{"formula": "4H-SiC", "sg": "No. 186", "case": "Cl(C)–Ti(Si) complex, 4H polytype, charge -1, spin 1, on the quasi-cubic site of C and the quasi-cubic site of Si, about Cs symmetry, nucleus: Si with 4 C at 1.82 to 1.94 Å, 2.69 Å from the atom with the most spin, mean of 2 alike", "xc": "DD-PBE0 on HSE06 geometries", "remark": "the isotropic part lacks core polarization", "Si-29 contact hyperfine constant [MHz]": -9.45, "A_dip(²⁹Si) (A∥ = A_iso + 2A_dip) [MHz]": -0.36}
{"formula": "non-crystalline Ga-Zn oxide of metal composition Ga:Zn = 1:1", "case": "O atom (neighbours Ga at 1.79 Å (which has 4 O), Ga at 1.80 Å (4 O)), defect-free, quenched sample 8, rearranged to a lower-energy structure, broadened by 1 eV, energy axis aligned to the experimental ZnO peak", "xc": "LAK with a full core hole on r2SCAN geometries", "remark": "such values missed their lab check; a learned potential made the glass", "E_peak (O K-edge XAS, peak 5 of 6) [eV]": 545.0, "E_peak (O K-edge XAS, peak 6 of 6) [eV]": 547.4}
{"formula": "monoclinic HfO2", "sg": "No. 14", "case": "N(O)–Ti(Hf) complex, charge +2, spin 1/2, on the O site with 3 Hf at a mean 2.08 Å, about C1 symmetry, nucleus: N with 1 O at 1.37 Å, 1 Ti at 2.01 Å and 1 Hf at 2.34 Å, part of the defect and with the most spin", "xc": "HSE06 hybrid DFT", "a_iso(¹⁴N) [MHz]": 34.3, "¹⁴N anisotropic hyperfine constant b (A∥ = a + 2b) [MHz]": 40.6, "¹⁴N NQCC [MHz]": -5.80, "asymmetry of the EFG tensor": 0.63, "local spin population from Voronoi analysis [electrons]": 0.792, "s contribution to the site's PAW-sphere spin magnetisation [electrons]": 0.022}
{"formula": "Mn_6 on bare Si(100)-p(2×2) with tilted (buckled) dimers", "case": "putative global minimum, unreacted with the surface", "xc": "rev-vdW-DF2", "remark": "the same calculation in r2SCAN+rVV10 missed its lab check; an atom lies within the surface; the intact adatom is only metastable; the flat form isn't level", "cluster binding energy per atom vs. separated adatoms on the surface (positive = bound) [eV]": 0.38}
{"formula": "bare CoSi2(111), ending in a Si-Co-Si trilayer", "case": "ordered monolayer of the thiol C10H5F17S (R-SH → RS* + ½ H2, R = 1H,1H,2H,2H-perfluorodecyl), areal density 2.73 nm⁻², 1-molecule supercell", "xc": "optB88-vdW on rev-vdW-DF2 geometries", "remark": "not checked against measurements", "reaction energy per molecule relative to the uncoated surface and gas-phase molecules (negative = favorable) [eV]": -2.42}
{"formula": "non-crystalline In-Zn oxide of metal composition In:Zn = 1:2", "case": "Zn atom (neighbours O at 1.95, 1.98 and 1.99 Å; H at 1.67 Å; nearest metal Zn at 3.00 Å; 1.67 Å from the defect) at an O vacancy holding one H (charge +1; as H on metal; the missing O was bonded to 1 In and 3 Zn; nearest metals Zn at 1.9 Å, Zn at 2.0 Å, In at 2.3 Å, Zn at 2.6 Å and Zn at 3.4 Å)", "xc": "HSE06 on r2SCAN geometries", "remark": "such values missed their lab check; a learned potential made the glass", "C_Q(⁶⁷Zn) [MHz]": -7.9, "asymmetry ηQ of the quadrupole coupling tensor": 0.44}
{"formula": "GaN", "case": "B(Ga)–Cd(Ga) complex, charge 0, spin 1/2, about C1 symmetry, nucleus: B with 4 N at 1.61 to 1.67 Å, part of the defect, 1.61 Å from the atom with the most spin", "xc": "DD-PBE0 on HSE06 geometries", "remark": "the sign means little, as η is near 1", "e²qQ/h for ¹¹B [MHz]": -0.19}
{"formula": "Sc/Sb co-substituted rutile TiO2 (1 Sc and 1 Sb per 16 f.u., each replacing one Ti)", "case": "lowest-energy configuration found, zero stress, space group Fmm2", "xc": "r2SCAN+rVV10", "remark": "not checked against measurements; its symmetry isn't settled", "average bond length dav of Ti [angstrom]": 1.956, "shortest bond distance involving titanium [angstrom]": 1.854, "CN_eff(Ti)": 5.9, "largest Ti displacement magnitude u_max from ideal positions [angstrom]": 0.07, "average bond length dav of Sb [angstrom]": 1.971, "shortest bond distance involving antimony [angstrom]": 1.969}
{"formula": "monoclinic Ga2O3", "case": "C(O)–H(i) complex, at the O site with 3 Ga neighbors (average distance 1.91 Å), spin moment 0 μB in the +3 charge state and 1 μB in the +2 charge state, with the +3 charge state in a metastable structure", "xc": "HISS", "remark": "it has rearranged away from the named sites; one charge is never the lowest (negative U); the host also self-traps holes; such values missed their lab check", "vertical photoluminescence energy for hole capture at charge +2 [eV]": 0.80, "E_abs for hole photoemission to the valence band from q = +3 (vertical) [eV]": 4.16}
{"formula": "cubic Y2O3", "sg": "No. 206", "case": "Fe(Y), charge -2, spin 3/2, on the Y site with 6 O at a mean 2.28 Å, about C1 symmetry, nucleus: O with 4 Y at 2.22 to 2.29 Å, 3.72 Å from the atom with the most spin", "xc": "r2SCAN on HSE06 geometries", "remark": "in a test radical the isotropic part was over 25% off the all-electron value", "isotropic part of the ¹⁷O hyperfine tensor [MHz]": 3.64, "axial component of the ¹⁷O hyperfine tensor, (A∥ − A_iso)/2 [MHz]": 0.65}
{"formula": "nitrided GeO2 layer on (001)-oriented Ge", "case": "O atom (bonded to 2 Ge at 1.74 to 1.77 Å with an angle of 128°; 3.2 Å from the defect's centre; 0.6 Å into the amorphous GeO2 from the interface) at a Ge dangling bond (backed by three Ge) with added F (charge 0; 0.7 Å into the Ge from the interface) in a stack", "xc": "HSE06 ΔSCF", "remark": "atoms' shifts narrowly missed their lab check; one small model of the interface", "EB(O 1s, with defect) − EB(O 1s, same atom without defect) [eV]": -0.14}
{"formula": "Ru/Si-terminated CsCl-type RuSi(110) precovered with 14.4 Si per nm², with SiH3Cl adsorbed", "case": "A = 0.97 nm²", "xc": "optB88-vdW//rev-vdW-DF2", "remark": "the same calculation in rev-vdW-DF2 missed its lab check on clean surfaces; an adsorbed state may be short-lived; it may split as it lands; it binds differently on the clean surface", "shift in adsorption energy vs. the clean surface (positive if weaker) [eV]": 1.11}
{"formula": "silicon-rich amorphous SiN:H containing 13 at.% hydrogen (modeled as Si52N56H16)", "case": "reaction Si-Si + NH3 → Si-NH2 + H-Si of one molecule with one Si-Si bond, one bond (d = 2.37 Å) picked for its low-lying product, attacked Si with 3 N and 1 Si neighbours, leaving Si with 3 N and 1 Si neighbours at 98°, 98°, 117° to the bond", "xc": "PBE0-D3(BJ) on r2SCAN+rVV10 geometries", "remark": "the same calculation in r2SCAN+rVV10 missed its lab check on reaction energies; the glass is a bond-switching model", "overall reaction energy from the free gas molecule and guest-free glass to the product (negative if downhill) [eV]": -2.38}
{"formula": "non-crystalline Ga-Zn oxide of metal composition Ga:Zn = 5:1", "case": "O atom (bonded to 3 Ga; to 2 Ga and 1 Zn without the defect; 2.64 Å from the defect) at an O vacancy holding one H (charge -1; as H on metal; the missing O was bonded to 3 Ga and 1 Zn; nearest metals Ga at 1.6 Å, Ga at 1.7 Å, Ga at 2.3 Å, Zn at 2.6 Å and Ga at 3.4 Å)", "xc": "HSE06 on r2SCAN geometries", "remark": "such values missed their lab check; a learned potential made the glass; metals trap two of the electrons", "nuclear quadrupole coupling constant C_Q of ¹⁷O [MHz]": 5.66}
{"formula": "MoP", "sg": "No. 187", "case": "vacancy-mediated magnesium diffusion, substitutional on the Mo site, paired with V_Mo", "xc": "optB86b-vdW on r2SCAN geometries", "remark": "the same calculation in r2SCAN missed its lab check; a structure wasn't relaxed in its final electronic state; a saddle isn't fully relaxed", "Ea for diffusion at constant cv [eV]": 3.73}
{"formula": "ZrN", "sg": "Fm-3m", "case": "Hf migration by the vacancy mechanism, on Zr's site, paired with a vacancy of Zr, rich limits set by the pure elements or spontaneous vacancies, ignoring other compounds", "xc": "optB86b-vdW on r2SCAN geometries", "remark": "the same calculation in r2SCAN missed its lab check; diffusion in real samples may be far faster", "activation energy of diffusion with equilibrium vacancies, Zr-rich [eV]": 7.35, "activation energy of diffusion with equilibrium vacancies, N-rich [eV]": 4.53}
{"formula": "TaB2", "sg": "P6/mmm", "case": "Au on B's site", "xc": "r2SCAN meta-GGA", "Bader charge on Au [e]": -1.55, "local magnetic moment on Au [μB]": 0, "Ω_rel [Å3]": 18.0, "d_min(Au-B) [angstrom]": 2.04, "d_min(Au-Ta) [angstrom]": 2.63}
{"formula": "non-crystalline In-Zn oxide of metal composition In:Zn = 1:5", "case": "Zn atom (neighbours O at 1.86, 1.87 and 1.92 Å; nearest metal Zn at 2.75 Å; 2.21 Å from the defect) at an O vacancy (charge +2; the missing O was bonded to 4 Zn; nearest metals Zn at 2.2 Å, Zn at 2.2 Å, Zn at 2.3 Å, Zn at 2.6 Å and In at 2.9 Å)", "xc": "r2SCAN ΔSCF", "remark": "not checked against measurements; a learned potential made the glass; without the cell's charged background, about 0.2 eV higher per unit of positive charge", "Zn 2p chemical shift in binding energy, referenced to the average of all Zn sites in the defect-free film [eV]": 0.68}
{"formula": "GaAs", "case": "Sn(Ga)–V(As) complex, most stable geometry for each charge state", "xc": "r2SCAN meta-GGA", "minimum principal component of the elastic dipole tensor, charge state +2, Fermi level at the valence band maximum (positive for expansion) [eV]": 2.2, "elastic dipole tensor, middle principal component, q = +2, EF at VBM, positive if the defect expands the lattice [eV]": 5.8, "largest principal elastic dipole component, q = +2, Fermi level referenced to and set at the VBM (positive sign for lattice dilation) [eV]": 5.8}
{"formula": "hydroxylated monoclinic ZrO2(-111), with 2.3 terminal OH, 2.3 bridging OH and 2.3 H2O per nm²", "case": "etch step *Zr + *OH + HF(g) + H2O(g) → *Zr-F + H2O(g) + H2O(g) (HF turning OH into H2O, with H2O as the proton's relay), 1.33 nm² cell", "xc": "RPBE//r2SCAN+rVV10", "remark": "not checked against measurements; a better way to the gas may need less; no saddle was found; the barrier from the intact adsorbed state is unknown", "overall barrier height (greatest energy of any state above any preceding one, desorption steps included) [eV]": 0.71}
{"formula": "fluorinated monoclinic HfO2(-111), with 18.3 F per nm²", "case": "reaction Hf* + 4 F* + 3 C2H6(g) → Hf vacancy + HfF(C2H5)3(g) + 3 HF(g) at a top Hf atom (originally bonded to 6 F; already out on the surface, 6.3 Å from its lattice site), in a rebuilt form of the surface, 1.31 nm² cell", "xc": "rev-vdW-DF2//r2SCAN+rVV10", "remark": "r2SCAN+rVV10 missed its lab check on which materials etch; the surface has many rebuilt forms, and lower ones may exist; the surface is metastable, as it has a lower form", "energy of the overall reaction per atom removed [eV]": 9.30}
{"formula": "amorphous SiO2 with a surface OH density of 4.1 nm⁻²", "case": "band of the wag of CH2 bonded to C and N (one mode per cell) at the reacting site after the step (O)2Hf(NEtMe)2* + H2O → (O)2Hf(NEtMe)(OH)* + HNEtMe (earlier: Hf(NEtMe)4 binds at O-H and loses NEtMe as HNEtMe, then the grafted group loses NEtMe as HNEtMe to another O-H), simulation cell of 1.5 nm²", "xc": "DFT (PBEsol)", "remark": "not checked against measurements; one small patch, and a learned potential made the glass; the product may have lower forms; rough, from few k-points", "IR band intensity per simulation cell (sum over both field directions parallel to the surface) [km/mol]": 14}
{"formula": "a shorted capacitor of wurtzite AlN (0001) between Al(111) electrodes", "case": "8 cation planes thick, fcc Al strained to fit the film, abrupt single-domain model, polarized from bottom to top, with one N vacancy in the layer of cation plane 4 from the bottom, one per 58 Å², neutral cell, planes counted from the interface that the polarization points away from", "xc": "r2SCAN+rVV10", "remark": "not checked against measurements; an electrode reconstructed", "change in band position relative to the Fermi level in cation plane 7 on introducing the defect [eV]": -0.38, "change in band position relative to the Fermi level in cation plane 8 on introducing the defect [eV]": -0.09}
{"formula": "Al(CH3CH(CH2)CH3)2Cl(a) → Al(CH3CH(CH2)CH3)2(a) + Cl(a) on Al-terminated D0_23-type ZrAl3(110)", "xc": "optB88-vdW//rev-vdW-DF2", "remark": "this method puts whole depositions too far uphill", "energy change of the surface reaction, each species adsorbed on its own [eV]": -0.09}
{"formula": "N DB with three Ga back bonds near the Si3N4/Al0.25Ga0.75N interfaces on the polar faces", "case": "0.9 Å into the Al0.25Ga0.75N from interface 2, the N face, (000-1), of Al0.25Ga0.75N against Si3N4, total charge 0, reaction: N-H → bare N + H on a nearby anion", "xc": "RPBE + transition-state theory with a kT/h prefactor", "remark": "one path at one site in one model; not checked against measurements", "base-10 logarithm of the zero-point-corrected forward rate in s⁻¹ at 125 °C": 10.7, "base-10 logarithm of the zero-point-corrected forward rate in s⁻¹ at 400 °C": 11.9}
{"formula": "(0001) surface of β-Si3N4 bearing 6.0 F and 6.0 NH per nm²", "case": "recoil ejection of SiF from the surface, E_recoil = 21.86 eV applied to SiF as a whole along the outward surface normal, 3 Si-N surface bonds, Si 1.28 Å below the topmost atom, 1.50 nm² cell, 0 K, single trajectory, desorbing fragment = kicked atoms and any ligands dragged along, minus those lost", "xc": "r2SCAN molecular dynamics", "E⊥ of the departing fragment at 5.73 fs [eV]": 19.37, "E⊥ of the departing fragment at 11.63 fs [eV]": 14.99, "E⊥ of the departing fragment at 19.05 fs [eV]": 10.27, "E⊥ of the departing fragment at 27.44 fs [eV]": 6.91, "E⊥ of the departing fragment at 37.19 fs [eV]": 4.33, "E⊥ of the departing fragment at 52.19 fs [eV]": 1.95}
{"formula": "bare Al(111)", "case": "reaction CoCp(CO)2 → Co(C5H5)(CO)* + CO* (dissociative adsorption), 1.10 nm² cell", "xc": "r2SCAN+rVV10", "R(Co-C) in the transition-state geometry, bond broken [angstrom]": 2.39, "lower bound on the magnitude of the imaginary frequency at the transition state [cm-1]": 112}
{"formula": "TaSi2", "sg": "No. 180", "case": "K(Si)", "xc": "PBEsol on r2SCAN geometries", "remark": "not checked against measurements", "dissolution energy of K with elemental bulk K and Si as reference states [eV]": 6.64}
{"formula": "cubic diamond (C)", "case": "Ir(C), spin-polarized, total moment 1 μB at charge state 0 and 0 μB at charge state -1", "xc": "DD-r2SCAN", "configuration coordinate displacement ΔQ for the 0/-1 transition [amu^½ Å]": 1.72, "ΔR_max between charge states 0 and -1 [angstrom]": 0.11}
{"formula": "h-BN", "case": "Be(B)–C(B) complex, at the measured lattice, charge -1, spin 1/2, about Cs symmetry, nucleus: N with 1 C at 1.36 Å, 1 B at 1.41 Å and 1 Be at 1.56 Å, 1.36 Å from the atom with the most spin", "xc": "r2SCAN on HSE06 geometries", "remark": "in a test radical the isotropic part was over 25% off the all-electron value", "a_iso(¹⁴N) [MHz]": -4.87, "¹⁴N anisotropic hyperfine constant b (A∥ = a + 2b) [MHz]": 1.28}
{"formula": "SnF4 in its bulk form", "sg": "I4/mmm", "case": "etch reaction SnF4(s) + 2 N2H4(g) → SnF4(N2H4)2(g)", "xc": "r2SCAN+rVV10", "energy of the overall reaction per atom removed [eV]": -0.73}
{"formula": "gas-phase ligand exchange between SiF2(CH2CH3)2 and Zn(C2H5)2 to form SiF(CH2CH3)3 and Zn(C2H5)F", "xc": "r2SCAN-D4//ωB97X-D3(BJ)", "remark": "not checked against measurements", "H(products) − H(reactants) at 298 K [kJ mol⁻¹]": 39.4}